Calculated properties

| formula | case | method | remark | energy of the most stable bound state found, relative to the separated reactants [eV] | energy of the separated products relative to the most strongly bound state found [eV] |
|---|---|---|---|---|---|
| fluorinated β-Ga2O3 (010) surface with an F coverage of 11.6 nm⁻² | ligand transfer F* + SnCl4 → Cl* + SnFCl3, which hands Cl to a top Ga atom (originally bonded to 3 F and 2 O), surface area of 1.37 nm² per cell | ωB97M-V//r2SCAN+rVV10 | not checked against measurements; the surface is metastable, as it has a lower form | -1.80 | 1.77 |